Simulation summary

compound & space group & case & theory & remark & result \\
\hline
F-43m GaAs with [Cd_Ga] = 1.4×10²¹ cm⁻³ (6.25% of Ga sites) & - & periodically repeated neutral dopants, lattice constants fixed at the undoped r2SCAN values, no SOC & HSE06 on r2SCAN geometries & this method missed its lab check & theoretical change in E$_g$ with doping (host-like valence edge to host-like conduction edge) -0.057 eV \\
monoclinic ZrO$_2$ & - & complex formed by Mg at the Zr position and C at the O position, charge +2, on the O site with 3 Zr at 2.05 to 2.16 Å, atom: O with 1 C at 1.31 Å, 1 Mg at 2.22 Å and 2 Zr at 2.47 to 2.65 Å, 1.3 Å from the defect & HSE06 ΔSCF on r2SCAN geometries & such values missed their lab check & O 1s binding energy shift with respect to the corresponding site in the pristine bulk 2.87 eV; O 1s XPS chemical shift vs. the mean of all oxygen sites in the defect-free crystal 2.62 eV \\
Si substituting for Ti at the asymmetric 82° grain boundary (-1 3 -2)/(-1 0 1) in C54 TiSi2 & - & lowest arrangement found, 2.48 antisite atoms per nm², with a the shortest axis and c the longest & LAK + Landauer transport & the same calculation in r2SCAN missed its lab check on pure metals' clean boundaries & area-normalized resistance 2.19 fΩ m²; mean probability of electron backscattering into the ($\bar{1}$ 3 $\bar{2}$) grain for incidence from that grain 58.0 %; mean probability of electron backscattering into the ($\bar{1}$ 0 1) grain for incidence from that grain 58.9 %; specific Landauer conductance (per unit area) 0.2665 ×10¹⁵ S/m² \\
dissociation of adsorbed ZnCl$_2$ into adsorbed ZnCl and Cl on Cu(111) & - & - & optB88-vdW//rev-vdW-DF2 & the same calculation in rev-vdW-DF2 missed its lab check; the saddle is mainly another motion than the bond's breaking & activation energy (E$_a$) relative to the adsorbed reactant state 0.05 eV; saddle-point energy with respect to the gaseous reactant -1.29 eV \\
monoclinic As$_2$Se$_3$ & - & Cl interstitial defect & hybrid DFT (HSE06) & - & nearest-neighbour Cl–As distance, charge state +1 2.15 Å; nearest-neighbour Cl–As distance, charge state -1 2.47 Å \\
gaseous IrO4 & - & name: iridium tetroxide & B2GP-PLYP-D3(BJ)//ωB97X-D3(BJ) & not checked against measurements & AIE 9.37 eV; vertical electron affinity (VEA) 2.38 eV; adiabatic electron affinity (AEA) 2.89 eV; vertical detachment energy of the anion 2.73 eV \\
elementary step *AlH(Me-amd) → *AlH + *Me-amd on Ir(111) & - & Me-amd: N,N'-dimethylacetamidinate & harmonic transition-state theory on r2SCAN+rVV10//rev-vdW-DF2 & the same calculation in rev-vdW-DF2 missed its lab check on barriers & log10 of the reverse rate coefficient in s⁻¹ per surface site at 300 °C, for unit coverages of the reacting species 10.5 \\
wurtzite AlN & P6$_3$mc & W at the Al position, charge state +3, free-carrier scattering neglected, defect concentration 1 × 10²⁰ cm⁻³, directionally averaged & PBEsol (partly with r2SCAN force constants) + T-matrix and Boltzmann transport & the same calculation in r2SCAN missed its lab check on dopants that give free carriers & κ$_L$ (300 K, defect mass perturbation only) 112 W/(m K) \\
bare amorphous HfO$_2$ surface & - & reaction Hf(OCH3)4* + 4 H* (on O) → Hf vacancy holding 4 H + Hf(OCH3)4(g) at a top Hf atom (originally bonded to 5 O), 1.19 nm² surface cell & r2SCAN+rVV10 & not checked against measurements; a state may be metastable; one patch of a glass that a learned potential made & energy change on desorption of the etch product 3.66 eV \\
Co–Lu pair (neutral atoms, isolated) & - & lowest-lying electronic state obtained & scalar-relativistic r2SCAN & - & energy difference ΔE between the second-lowest and lowest electronic configurations found at a separation of 1.4 Å 0.83 eV; energy difference ΔE between the second-lowest and lowest electronic configurations found at a separation of 1.5 Å 0.94 eV; energy difference ΔE between the second-lowest and lowest electronic configurations found at a separation of 1.8 Å 0.91 eV; energy difference ΔE between the second-lowest and lowest electronic configurations found at a separation of 2 Å 0.13 eV \\
methylated amorphous SiO$_2$ with 2.8 × 10¹⁴ Si-CH$_3$/cm² and 1.4 × 10¹⁴ OH/cm² (SiOCH model) & - & reaction [C2H3O2]* + Ru(cymene)(chd) → [C2H3O2]Ru(cymene)* + chd (Ru(cymene)(chd) = (1,3-cyclohexadiene)(p-cymene)ruthenium) at a full inhibitor layer of acetic acid (bound by AcOH + OH* → C2H3O2* + H2O; 0.7 per nm²), 1.45 nm² surface unit cell, gas-phase pressure of 10 Pa & transition-state theory on HSE06-D3(BJ)//r2SCAN+rVV10 & not checked against measurements; from a constrained structure, not a true saddle; one patch of a glass that a learned potential made; the constraint may raise the top; the slab may have a lower form; the true top may be higher; with estimated vibrations & log10 k$_{fwd}$ (k$_{fwd}$ in s⁻¹, adsorbed reactant) at 250 °C -20.7 \\
GaN(000$\bar{1}$) surface with hydrogen adatoms & - & reaction Mg(C5H5)2(g) + H* → MgC5H5* + C5H6(g) (exchange with a surface group; the molecule's C atom bonds to the surface group's H atom, and the rest of the molecule stays on the surface) at a surface N atom, H adatoms at 0.75 per surface atom, 1.05 nm² cell & r2SCAN+rVV10 & not checked against measurements; a lower path may exist & activation barrier from an intermediate 1.46 eV; ΔE$_{TS}$ with reactants at infinite separation as reference 0.43 eV; reverse activation energy from an intermediate 0.58 eV \\
hexagonal La$_2$O$_3$ & P$\bar{3}$m1 & Y at the La position, total spin moment of 1 μB in the +1 charge state and 0 μB in the 0 charge state & hybrid DFT (HSE06) & such values missed their lab check & effective phonon frequency ħΩ for charge state +1 in the +1/0 configuration coordinate diagram 19 meV; E(q = 0, R$_{eq}$ of q = +1) − E(q = 0, R$_{eq}$ of q = 0) 1.52 eV; dimensionless Huang–Rhys coupling constant S for the defect relaxing in charge state 0 from its charge +1 geometry 60; effective phonon frequency ħΩ for charge state 0 in the +1/0 configuration coordinate diagram 22 meV; emission FWHM at 0 K for electron capture in charge state +1 0.55 eV \\
H interstitial in amorphous Ga-Zn-O (Ga:Zn = 1:2) & - & - & HSE06 (relaxed in HSE06) & a learned potential made the glass; not checked against measurements; in r2SCAN it would probably ionise first at some sites; a larger cell would probably lower r2SCAN's barrier at some sites & standard deviation across sites of the minimum activation energy for a single hop of H from a metal to a hydroxyl, in the -1 charge state 0.37 eV \\
gaseous MnBr(CO)2 & - & name: bromodicarbonylmanganese & r2SCAN-D4//ωB97X-D3(BJ) & not checked against measurements & ionization energy without geometry relaxation 7.78 eV; AIE 7.47 eV; vertical electron affinity (VEA) 1.62 eV \\
gas-phase dissociative electron attachment e⁻ + AsH(tBu) → As(tBu) + H⁻ & - & - & B2GP-PLYP-D3(BJ)//ωB97X-D3(BJ) & not checked against measurements & thermochemical threshold E$_{th}$(0 K) 2.33 eV \\
Ga(HP$_2$O$_7$)(OH)(H$_2$O)$_3$⁻ (aq) & - & octahedral, singlet, ligand bound by 2 phosphoryl O, protonated at phosphoryl O; ligand, in any protonation state: pyrophosphate & B3LYP-D4/C-PCM with no outer waters & - & shortest bond length from Ga to the ligand's phosphoryl O 1.953 Å; longest bond length from Ga to the ligand's phosphoryl O 1.978 Å; Ga–O distance to the hydroxido ligand 1.907 Å; shortest gallium–water bond length 2.051 Å; maximum Ga–O(water) bond length 2.082 Å \\
polar orthorhombic (Pca21) HfO2 with Ti on 6.25% of the cation sites & - & (111) film at -3% biaxial strain, one quasi-random Hf30Ti2O64 cell, uniform polarization reversal with oxygen crossing the cation planes, through Pbcm & DFT (r2SCAN) & not checked against measurements & ferroelectric switching energy barrier 133.6 meV per formula unit; E$_{reversed}$ − E$_{initial}$ (dopants fixed in place) -5.9 meV per formula unit; ferroelectric polarization P$_s$ along c, half of the total reversal 2P_s 67.7 μC/cm2 \\
single Cr adatom on freestanding single-layer h-BN with an N-centred tetravacancy (central N and its three neighbours removed) & - & - & rev-vdW-DF2 on r2SCAN+rVV10 geometries & the same calculation in r2SCAN+rVV10 missed its lab check & E$_{sheet}$ + E$_{free}$ atom − E$_{sheet}$+atom at the most stable site 7.18 eV; energy relative to an adatom on the pristine sheet at its deepest site -6.94 eV \\
short-circuited NbN(111)/ZnO(0001)/NbN(111) capacitor with a wurtzite film and N-terminated electrodes & - & single-domain film of 8 cation layers, sharp interfaces, rocksalt NbN electrodes strained to the film lattice & LDA on r2SCAN+rVV10 geometries & the same calculation in HSE06 missed its lab check; an electrode reconstructed; sensitive to the k-mesh; carriers spilled into the film in r2SCAN+rVV10, so barriers and fields reflect a pinned band edge, not the interface & electron barrier height for polarization directed away from the interface -0.77 eV; Schottky barrier for electrons Φ$_{Bn}$ (P toward the contact) -0.25 eV; p-type Schottky barrier with polarisation pointing away from the interface 1.53 eV; hole Schottky barrier height with polarization pointing toward the interface 1.01 eV \\
few-layer MoS$_2$ (8 layers, stacked AbA/BcB/CaC/AbA/BcB/CaC/AbA/BcB) & - & stacking notation starts at the bottom, capitals mark anions & DFT (LDA) & not checked against measurements & change in average atomic-site electrostatic potential from layer 7 to layer 8 (numbered from the bottom up) -96.1 mV \\
gas-phase dissociative ionization e⁻ + SiMe3(NCO) → SiMe2(NCO)⁺ + CH3 + 2 e⁻ & - & - & CCSD(T)//ωB97X-D3(BJ) & not checked against measurements & thermochemical threshold E$_{th}$(0 K) 10.54 eV \\
stack of α-In2Se3-type Ga2Se3 (fourfold side down), α-In2Se3-type Ga2Se3 (fourfold side up) and α-In2Se3-type Ga2Se3 (fourfold side down) (bottom to top) in AbBcA BaCcB CaAbC stacking & - & stacking notation starts at the bottom, capitals mark anions & r2SCAN+rVV10 & not checked against measurements & distance between neighboring atomic planes at the interface of layers 1 and 2 from the bottom 3.213 Å; distance between neighboring atomic planes at the interface of layers 2 and 3 from the bottom 3.289 Å \\
Ni(CO)$_3$···HI precursor complex on the gas-phase oxidative-addition pathway to NiHI(CO)$_3$ & - & spin multiplicity 1 & PW6B95-D3(BJ)//ωB97X-D3(BJ) (ωB97X-V for some structures) & not checked against measurements & H − H(separated reactants) at 298 K -24.1 kJ/mol \\
single interstitial Li atom in a-Al$_3$O$_3$N & - & charge state +1, E$_F$ at midgap, averaged over the lowest-energy site of each cell & PBEsol on r2SCAN geometries & not checked against measurements; a learned potential made the glass & formation energy with μ_Li = E(bulk Li) -1.82 eV; incorporation energy relative to an isolated Li atom -3.50 eV \\
wurtzite ZnO doped with 33.3% Ca on the cation sites & - & no applied stress, one SQS realization with cell contents Zn$_{32}$Ca$_{16}$O$_{48}$ & hybrid DFT (HSE06) & this method missed its lab check & theoretical band-gap energy (counting any defect levels) 3.27 eV \\
amorphous Al$_2$O$_3$ on an amorphous InGaZn$_4$O$_7$ substrate & - & O vacancy (charge +2; 5.1 Å into the amorphous Al2O3 from the interface; nearest its centre are Al at 1.8 Å, O at 1.9 Å and O at 2.1 Å) in a stack & PBEsol on HSE06 geometries & atoms' shifts narrowly missed their lab check; one small model of the interface; includes a wider rearrangement of the stack & defect-induced Al 2p core-level binding-energy shift without final-state effects, for an individual atom 1.8 Å from the defect centre 0.98 eV; defect-induced O 1s core-level binding-energy shift without final-state effects, for an individual atom 1.9 Å from the defect centre 1.91 eV; defect-induced O 1s core-level binding-energy shift without final-state effects, for an individual atom 2.1 Å from the defect centre 0.83 eV; defect-induced Al 2p core-level binding-energy shift without final-state effects, for an individual atom 2.1 Å from the defect centre 0.91 eV; defect-induced O 1s core-level binding-energy shift without final-state effects, for an individual atom 2.3 Å from the defect centre 1.21 eV; defect-induced Al 2p core-level binding-energy shift without final-state effects, for an individual atom 2.6 Å from the defect centre 0.83 eV \\
gaseous GaH3(PH3) & - & name: trihydrido(phosphine)gallium & ωB97X-D3(BJ) & - & distance from central Ga to ligand H 1.574 Å; distance between Ga and P 2.514 Å; angle subtended at Ga by two H atoms 118 °; θ(H–Ga–P) 97 ° \\
InGaZnO$_4$ with an amorphous structure & - & O atom (bonded to 1 In and 3 Zn; 3.28 Å from the defect) at an O vacancy (charge 0; the missing O was bonded to 1 In and 3 Zn; nearest metals In at 1.6 Å, Zn at 1.8 Å, Zn at 2.2 Å, Zn at 2.6 Å and In at 3.2 Å) & LAK on r2SCAN geometries & such values missed their lab check; a learned potential made the glass & ¹⁷O C_Q -2.58 MHz \\
Sc-substituted GaN in the rocksalt structure (Sc cation-site fraction 41.7%) & - & no applied stress, one SQS realization with cell contents Ga$_{28}$Sc$_{20}$N$_{48}$ & HSE06 on r2SCAN+rVV10 geometries & the same calculation in r2SCAN+rVV10 missed its lab check & total energy relative to the wurtzite structure 318.8 meV per formula unit \\
a-In-Ga-O (cation ratio In:Ga = 3:1) & - & O atom (bonded to 3 In; 3.33 Å from the defect) at an O vacancy holding one H (charge +1; as H on metal; the missing O was bonded to 3 In and 1 Ga; nearest metals Ga at 1.7 Å, In at 2.2 Å, In at 2.5 Å, Ga at 3.3 Å and In at 3.4 Å) & LAK on r2SCAN geometries & such values missed their lab check; a learned potential made the glass & ¹⁷O C_Q 3.81 MHz \\
amorphous In-Zn oxide (In:Zn = 1:1) & - & In atom (bonded to 5 O at 2.06 to 2.31 Å), defect-free, quenched sample 4 & HSE06 on r2SCAN geometries & such values missed their lab check, which had only other elements; a learned potential made the glass & QCC C_Q for In-115 211 MHz \\